Simulation summary

Q: What does ωB97X-D3(BJ) give for gaseous WH4 (name: tungsten tetrahydride)?
A: The Hirshfeld charge of the tungsten atom is 0.45 e, the per-atom H Hirshfeld charge is -0.11 e, the Hirshfeld spin population on the W atom is 1.90 and the integrated spin density on each H atom (Hirshfeld partitioning) is 0.02.

Q: What does ωB97X-D3(BJ) give for gaseous WF3(OH) (name: trifluoro(hydroxo)tungsten)?
A: The Hirshfeld charge of the tungsten atom is 0.64 e, the per-atom F Hirshfeld charge is -0.19 e and the Hirshfeld charge of the hydroxo ligand is -0.05 e.

Q: What does ωB97X-D3(BJ) give for gaseous W(NH3)⁻ (sextet, in loosely held pieces, anion of: amminetungsten)?
A: The Hirshfeld charge of the tungsten atom is -0.89 e and the Hirshfeld spin population on the W atom is 4.97.

Q: What does ωB97X-D3(BJ) give for gaseous WCl5(PMe3)⁻ (triplet, anion of: pentachloro(trimethylphosphine)tungsten)?
A: The Hirshfeld charge of the tungsten atom is 0.28 e, the lowest net atomic charge on Cl from Hirshfeld population analysis is -0.35 e, the highest net charge on an individual chlorine atom from Hirshfeld population analysis is -0.26 e, the Hirshfeld charge on the trimethylphosphine ligand is 0.12 e, the Hirshfeld spin population on the W atom is 1.50 and the lowest Hirshfeld spin population (Nα − Nβ) on one Cl atom is 0.07.

Q: What does ωB97X-D3(BJ) give for gaseous W(CO)4(PH3)⁻ (doublet, anion of: tetracarbonyl(phosphine)tungsten)?
A: The Hirshfeld charge of the tungsten atom is -0.11 e, the Hirshfeld q_min(CO ligand) is -0.27 e, the max. signed Hirshfeld charge on one CO ligand is -0.21 e, the Hirshfeld charge of the phosphine ligand is 0.07 e, the Hirshfeld spin population on the W atom is 0.38 and the lowest spin population on any one carbonyl ligand from Hirshfeld analysis is -0.07.

Q: What does ωB97X-D3(BJ) give for gaseous WCl2Br⁺ (triplet, cation of: bromodichlorotungsten) (remark: a ground state's spin is unsure)?
A: The Hirshfeld charge of the tungsten atom is 0.69 e, the per-atom Cl Hirshfeld charge is 0.10 e, the Hirshfeld charge of the bromine atom is 0.12 e, the Hirshfeld spin population on the W atom is 1.79, the integrated spin density on each Cl atom (Hirshfeld partitioning) is 0.02 and the Hirshfeld spin population on the Br atom is 0.16.

Task: estimate the ωB97X-D3(BJ) result for gaseous WFCl2⁺ (triplet, cation of: dichlorofluorotungsten) (remark: a ground state's spin is unsure).
Answer: Hirshfeld charge of the tungsten atom 0.91 e, Hirshfeld charge of the fluorine atom -0.07 e, per-atom Cl Hirshfeld charge 0.08 e, Hirshfeld spin population on the W atom 1.78, Hirshfeld spin population on the F atom 0.00 and integrated spin density on each Cl atom (Hirshfeld partitioning) 0.11

Q: What does ωB97X-D3(BJ) give for gaseous W(C6H6)2⁺ (doublet, cation of: bis(benzene)tungsten)?
A: The Hirshfeld charge of the tungsten atom is 0.27 e, the Hirshfeld charge on each benzene ligand is 0.37 e, the Hirshfeld spin population on the W atom is 0.81 and the Hirshfeld spin population on each benzene ligand is 0.09.

Task: estimate the ωB97X-D3(BJ) result for gaseous WO(OH)2⁺ (doublet, cation of: dihydroxooxotungsten).
Answer: Hirshfeld charge of the tungsten atom 1.12 e, Hirshfeld charge q of the O atom bonded only to the central W -0.20 e, Hirshfeld charge on each OH ligand 0.04 e, Hirshfeld spin population on the W atom 0.98, spin population (Hirshfeld) of the terminal oxygen attached to the central tungsten 0.00 and Hirshfeld spin population on each OH ligand 0.01

Q: What does ωB97X-D3(BJ) give for gaseous WF5Cl⁺ (doublet, cation of: chloropentafluorotungsten)?
A: The Hirshfeld charge of the tungsten atom is 1.09 e, the lowest net atomic charge on F from Hirshfeld population analysis is -0.10 e, the highest net charge on an individual fluorine atom from Hirshfeld population analysis is -0.04 e, the Hirshfeld charge of the chlorine atom is 0.34 e, the Hirshfeld spin population on the W atom is 0.01 and the integrated spin density on each F atom (Hirshfeld partitioning) is 0.00.

Q: What does ωB97X-D3(BJ) give for gaseous W(NMe2)⁺ (quintet, cation of: (dimethylamido)tungsten)?
A: The Hirshfeld charge of the tungsten atom is 0.74 e, the Hirshfeld charge of the dimethylamido group is 0.26 e, the Hirshfeld spin population on the W atom is 4.00 and the sum of Hirshfeld atomic spin populations over the dimethylamido ligand is 0.00.

Q: What does ωB97X-D3(BJ) give for gaseous W(C2H4)(CO)5⁺ (doublet, cation of: pentacarbonyl(ethylene)tungsten)?
A: The Hirshfeld charge of the tungsten atom is 0.19 e, the net Hirshfeld charge on the ethylene ligand is 0.17 e, the Hirshfeld q_min(CO ligand) is 0.08 e, the max. signed Hirshfeld charge on one CO ligand is 0.16 e, the Hirshfeld spin population on the W atom is 0.64 and the Hirshfeld spin population on the ethylene ligand is 0.04.

Task: estimate the ωB97X-D3(BJ) result for gaseous WF5(NHtBu)⁺ (doublet, cation of: (tert-butylamido)pentafluorotungsten) (remark: the ion is at best metastable).
Answer: Hirshfeld charge of the tungsten atom 1.06 e, lowest net atomic charge on F from Hirshfeld population analysis -0.11 e, highest net charge on an individual fluorine atom from Hirshfeld population analysis -0.09 e, Hirshfeld charge on the tert-butylamido ligand 0.49 e, Hirshfeld spin population on the W atom 0.03 and lowest Hirshfeld spin population (Nα − Nβ) on one F atom -0.01

Q: What does ωB97X-D3(BJ) give for gaseous WOCl4(OH2)⁺ (doublet, cation of: aquatetrachlorooxotungsten)?
A: The Hirshfeld charge of the tungsten atom is 0.68 e, the Hirshfeld charge q of the O atom bonded only to the central W is -0.17 e, the lowest net atomic charge on Cl from Hirshfeld population analysis is 0.03 e, the highest net charge on an individual chlorine atom from Hirshfeld population analysis is 0.10 e, the Hirshfeld charge on the aqua ligand is 0.25 e and the Hirshfeld spin population on the W atom is 0.01.

Task: estimate the ωB97X-D3(BJ) result for gaseous WOCl4(NCMe) (name: (acetonitrile)tetrachlorooxotungsten).
Answer: Hirshfeld charge of the tungsten atom 0.64 e, Hirshfeld charge of the oxygen atom -0.23 e, per-atom Cl Hirshfeld charge -0.15 e and Hirshfeld charge on the acetonitrile ligand 0.21 e

Q: What does ωB97X-D3(BJ) give for gaseous W(CO)4(NCMe)⁺ (doublet, cation of: (acetonitrile)tetracarbonyltungsten)?
A: The Hirshfeld charge of the tungsten atom is 0.34 e, the Hirshfeld q_min(CO ligand) is 0.07 e, the max. signed Hirshfeld charge on one CO ligand is 0.09 e, the Hirshfeld charge on the acetonitrile ligand is 0.35 e, the Hirshfeld spin population on the W atom is 0.64 and the lowest spin population on any one carbonyl ligand from Hirshfeld analysis is 0.00.

Task: estimate the ωB97X-D3(BJ) result for gaseous WF3(OH)⁻ (doublet, anion of: trifluoro(hydroxo)tungsten).
Answer: Hirshfeld charge of the tungsten atom 0.17 e, lowest net atomic charge on F from Hirshfeld population analysis -0.35 e, highest net charge on an individual fluorine atom from Hirshfeld population analysis -0.27 e, Hirshfeld charge of the hydroxo ligand -0.22 e, Hirshfeld spin population on the W atom 0.86 and lowest Hirshfeld spin population (Nα − Nβ) on one F atom 0.00

Q: What does ωB97X-D3(BJ) give for gaseous WCl3(OH) (name: trichloro(hydroxo)tungsten)?
A: The Hirshfeld charge of the tungsten atom is 0.55 e, the lowest net atomic charge on Cl from Hirshfeld population analysis is -0.17 e, the highest net charge on an individual chlorine atom from Hirshfeld population analysis is -0.14 e, the Hirshfeld charge of the hydroxo ligand is -0.10 e, the Hirshfeld spin population on the W atom is 1.52 and the lowest Hirshfeld spin population (Nα − Nβ) on one Cl atom is 0.11.

Q: What does ωB97X-D3(BJ) give for gaseous WHF⁺ (quartet, cation of: fluorohydridotungsten)?
A: The Hirshfeld charge of the tungsten atom is 1.09 e, the Hirshfeld charge of the hydrogen atom is -0.03 e, the Hirshfeld charge of the fluorine atom is -0.07 e, the Hirshfeld spin population on the W atom is 2.93, the Hirshfeld spin population on the H atom is 0.01 and the Hirshfeld spin population on the F atom is 0.05.

Q: What does ωB97X-D3(BJ) give for gaseous WF4Cl2 (name: dichlorotetrafluorotungsten)?
A: The Hirshfeld charge of the tungsten atom is 0.84 e, the per-atom F Hirshfeld charge is -0.16 e and the per-atom Cl Hirshfeld charge is -0.09 e.

Q: What does ωB97X-D3(BJ) give for gaseous WEtF5⁺ (doublet, cation of: ethylpentafluorotungsten)?
A: The Hirshfeld charge of the tungsten atom is 1.10 e, the ethyl ligand charge (Hirshfeld) is 0.37 e, the lowest net atomic charge on F from Hirshfeld population analysis is -0.10 e, the highest net charge on an individual fluorine atom from Hirshfeld population analysis is -0.06 e, the Hirshfeld spin population on the W atom is 0.21 and the Hirshfeld spin population of the C2H5 ligand is 0.70.

Task: estimate the ωB97X-D3(BJ) result for gaseous WF(NH2) (name: amidofluorotungsten) (remark: a ground state's spin is unsure).
Answer: Hirshfeld charge of the tungsten atom 0.24 e, Hirshfeld charge of the fluorine atom -0.21 e, net charge on the amido ligand from Hirshfeld population analysis -0.03 e, Hirshfeld spin population on the W atom 2.00, Hirshfeld spin population on the F atom 0.01 and Hirshfeld spin density on the amido ligand -0.01

Q: What does ωB97X-D3(BJ) give for gaseous WOF4(OMe2)⁺ (doublet, in loosely held pieces, cation of: (dimethyl ether)tetrafluorooxotungsten)?
A: The Hirshfeld charge of the tungsten atom is 1.03 e, the lowest net atomic charge on F from Hirshfeld population analysis is -0.22 e, the highest net charge on an individual fluorine atom from Hirshfeld population analysis is -0.15 e, the Hirshfeld spin population on the W atom is 0.00, the lowest Hirshfeld spin population (Nα − Nβ) on one F atom is 0.00 and the most positive spin population of an individual fluorine atom from Hirshfeld analysis is 0.01.

Q: What does ωB97X-D3(BJ) give for gaseous W(tBu)Cl5⁻ (doublet, anion of: (tert-butyl)pentachlorotungsten)?
A: The Hirshfeld charge of the tungsten atom is 0.48 e, the Hirshfeld charge on the tert-butyl group is -0.32 e, the lowest net atomic charge on Cl from Hirshfeld population analysis is -0.30 e, the highest net charge on an individual chlorine atom from Hirshfeld population analysis is -0.21 e, the Hirshfeld spin population on the W atom is 0.79 and the Hirshfeld spin population on the tert-butyl ligand is 0.00.